Calculated properties

With transition-state theory on r2SCAN+rVV10, we obtain for the reaction O-H* + HfCl4 → O-HfCl3* + HCl on aminated monoclinic HfO2(001), with 3.8 bridging NH2 and 3.8 bridging OH per nm² (1.06 nm² cell, gas at 10 Pa) (remark: this method missed its lab check on sticking probabilities; the slab has a lower form) an E_a(from adsorbed state, 250 °C) in the Arrhenius rate law of 1.05 eV, a log10(ν / s⁻¹) of the reaction out of the adsorbed state at 250 °C of 12.7, a lg(k/s⁻¹) for the reaction starting from the adsorbed state, 250 °C of 2.6, a common logarithm of the rate coefficient for the reverse process (per second) at 250 °C of 2.2 and a log10 of the reaction probability per surface collision at 250 °C of 0.0.